compound & method & tantalum-hydrogen distance in the activated complex (bond being broken) [Å] & imaginary frequency of the transition state (magnitude, rigid slab) [cm⁻¹] & q$_{ads}$(TS), net Bader charge [e] & zero-point energy correction to the forward activation energy [eV] \\
\hline
reaction TaH2(Cp)* → TaH(Cp)* + H* on Si-terminated TaSi2(10-12) & rev-vdW-DF2 & 2.49 & 292 & 0.05 & -0.06 \\